First-principles data

hybrid DFT (HSE06) run on CrFe2Al in P4/mmm, No. 123 finished: formation enthalpy = 0.8 eV/atom
PET-OMAD-S (machine-learned potential) run on TiAu6Pb in C2/m, No. 12 finished: formation enthalpy = -0.1 eV/atom
vdW-DF2 run on Y3Ni4Zn2 in C2/m, No. 12 (remark: doubtful: it includes the strain energy of another functional's geometry) finished: formation enthalpy = -0.4 eV/atom
WC run on MgInSnPb in P4mm, No. 99 (remark: doubtful: it includes the strain energy of another functional's geometry) finished: formation enthalpy = -0.1 eV/atom
r²SCAN+rVV10 run on Pt2NiPdSe8 in P-1 finished: formation enthalpy = -0.4 eV/atom
optB88-vdW run on CdAlF5 in Immm, No. 71 finished: formation enthalpy = -3.2 eV/atom
PET-OMat-S (machine-learned potential) run on Ti4AlC2N3 in R3m, No. 160 finished: formation enthalpy = -1.3 eV/atom
DFT (r2SCAN) run on CoAgCu6 in Pmm2 finished: formation enthalpy = 0.1 eV/atom
BLYP run on HfAuSi2 in P4/nmm finished: formation enthalpy = -0.1 eV/atom
OFR2 run on Ba2Sc2Sn2O in I4/mmm finished: formation enthalpy = -1.4 eV/atom
DFT (PBEsol) run on BaPtPb in P213, No. 198 finished: formation enthalpy = -0.6 eV/atom
PET-OMat-S (machine-learned potential) run on Hf5Tl2N3 in R-3m, No. 166 finished: formation enthalpy = -1.1 eV/atom
rev-vdW-DF2 run on ordered Ti0.25Zr0.75SSe in P3m1, No. 156 finished: formation enthalpy = -1.5 eV/atom
hybrid DFT (HSE06) run on Cs2PtSb2 in Cmcm (remark: doubtful: it includes the strain energy of another functional's geometry) finished: formation enthalpy = -0.6 eV/atom
DFT (LDA) run on Al4RuCo4Ni in P4/mmm (remark: doubtful: it includes the strain energy of another functional's geometry) finished: formation enthalpy = -0.5 eV/atom
SevenNet-l3i5 (machine-learned potential) run on Cd2ZnO2Cl2 in C2/m finished: formation enthalpy = -1.1 eV/atom
PET-OMat-S (machine-learned potential) run on Ti3Co2NiSi3 in Cm, No. 8 finished: formation enthalpy = -0.4 eV/atom
vdW-DF run on TiNiAl4 in F222, No. 22 (remark: doubtful: it includes the strain energy of another functional's geometry) finished: formation enthalpy = -0.2 eV/atom
DFT (r2SCAN) run on MgPtGa in P63/mmc finished: formation enthalpy = -0.7 eV/atom
SCAN run on BaMgTe2 in P4/mmm, No. 123 finished: formation enthalpy = -1.2 eV/atom
DFT (PBEsol) run on RbNa2Bi in Cmcm, No. 63 finished: formation enthalpy = -0.4 eV/atom
r²SCAN+rVV10 run on BS in P63/mmc, No. 194 finished: formation enthalpy = 0.9 eV/atom
DFT (PBEsol) run on ordered Hg0.25Zn0.75Se0.125S0.125Te0.75 in Cm, No. 8 finished: formation enthalpy = -0.4 eV/atom
hybrid DFT (HSE06) run on Cs2CaCd2S4 in C2/m, No. 12 finished: formation enthalpy = -1.3 eV/atom
DFT (r2SCAN) run on AuPd4In in Cmmm finished: formation enthalpy = -0.3 eV/atom
MS0 run on SrNa2S2 in P-3m1, No. 164 finished: formation enthalpy = -1.7 eV/atom
DFT (PBEsol) run on BaNbSbO6 in P312, No. 149 finished: formation enthalpy = -2.4 eV/atom
hybrid DFT (HSE06) run on Ba2NiAs2 in I4/mmm, No. 139 (remark: doubtful: it includes the strain energy of another functional's geometry) finished: formation enthalpy = -0.9 eV/atom
SCAN+rVV10 run on Al2B3As3Sb2 in Imm2 (remark: doubtful: it includes the strain energy of another functional's geometry) finished: formation enthalpy = 0.1 eV/atom
TM run on Ca2CdCuO4 in Cmmm, No. 65 (remark: doubtful: it includes the strain energy of another functional's geometry) finished: formation enthalpy = -1.8 eV/atom
LAK run on Cr4Sn in I4/m, No. 87 (remark: doubtful: it includes the strain energy of another functional's geometry) finished: formation enthalpy = 0.7 eV/atom
DFT (LDA) run on SrCdW2O8 in I-4, No. 82 (remark: doubtful: it includes the strain energy of another functional's geometry) finished: formation enthalpy = -2.5 eV/atom